First-principles data

| Crystal | Case | Theory | Nearest surface Ru distance from adsorbate N [Å] |
|---|---|---|---|
| adsorbed N atom on O-precovered Ru(0001), O precoverage 9.8 × 10¹⁴ cm⁻² | 1.02 nm² surface supercell | rev-vdW-DF2 | 1.88 |